First-principles data

* Si2GeP3, sheet: DFT (PBEsol) (remark: doubtful: it includes the strain energy of another functional's geometry) formation energy from the elements -0.08 eV/atom